Calculated properties

With B3LYP-D4/C-PCM, we obtain for the initial intermediate in the scission of the Si-N bond of SiF3-N(SiH3)2, a molecular model of silicon nitride, by H2SO4(aq) (3 further explicit waters, etchant at 1 mol/L, its parts already together, associative path; at this point: adduct) a distance between the central Si and the leaving N of 1.723 Å, a d(Si–O) of the new bond of 1.749 Å and a ∠(new ligand–central atom–leaving group) of 123 degrees. With ωB97X-D3(BJ), we obtain for the transition state of the gas-phase reaction Si(CH3)3(N(CH3)2) + SiH(NH2)3 → SiH(CH3)3 + Si(NH2)3(N(CH3)2) (singlet path; second reactant: a molecular model of a hydride on nitride; surface modeled: silicon nitride) a forming Si–N bond length of 1.84 Å and a Mayer bond order of the forming Si-N bond of 0.78. Calculations on the seventh intermediate in the aqueous cleavage of the Si-N bond of Si(NH2)2F-NHSiH3 (a cluster model of silicon nitride) by NH2OH (by its O) (3 further explicit waters, etchant at 1 mol/L, associative path; at this point: adduct) with B3LYP-D4/C-PCM yield a distance between the central Si and the leaving N of 2.039 Å. With B3LYP-D4/C-PCM, we obtain for the third transition state in the aqueous cleavage of the Si-N bond of Si(OSiH3)2(OH)-NHSiH3 (a cluster model of silicon oxynitride) by OH⁻ (3 further explicit waters, etchant at 1 mol/L, associative path; at this point: Si-N breaks and H transfer) a distance between the central Si and the leaving N of 2.103 Å and an absolute value of the imaginary frequency of 541 1/cm. With B3LYP-D4/C-PCM, we obtain for the third transition state in the aqueous cleavage of the Si-N bond of Si(NH2)3-N(SiH3)2 (a cluster model of silicon nitride) by acid hydrolysis with H3O⁺ (3 further explicit waters, etchant at 1 mol/L, associative path; at this point: Si-O forms and 2 H transfers) a distance between the central Si and the leaving N of 1.805 Å, an absolute value of the imaginary frequency of 1065 1/cm, a forming Si–O bond distance of 1.994 Å and an angle between the forming bond and the leaving-group bond of 175 degrees. Calculations on the second transition state in the aqueous cleavage of the Si-N bond of Si(NHSiH3)F2-NHSiH3 (a cluster model of silicon nitride) by H3PO4 (3 further explicit waters, etchant at 1 mol/L, associative path; at this point: 2 H transfers) with B3LYP-D4/C-PCM yield a distance between the central Si and the leaving N of 1.788 Å and an absolute value of the imaginary frequency of 568 1/cm. Calculations on the fourth intermediate in the aqueous cleavage of the Si-N bond of Si(NH2)F2-NH2 (a cluster model of silicon nitride) by H3PO4 (3 further explicit waters, etchant at 1 mol/L, associative path; at this point: adduct) with B3LYP-D4/C-PCM yield a distance between the central Si and the leaving N of 1.901 Å, a d(Si–O) of the new bond of 1.633 Å and a ∠(new ligand–central atom–leaving group) of 90 degrees. Calculations on the fifth transition state in the aqueous cleavage of the Si-N bond of Si(NH2)3-NHSi(OH)3 (a cluster model of silicon nitride) by water (helped by H3PO4) (3 further explicit waters, etchant at 1 mol/L, associative path; at this point: 2 H transfers) with B3LYP-D4/C-PCM yield a distance between the central Si and the leaving N of 1.787 Å and an absolute value of the imaginary frequency of 663 1/cm.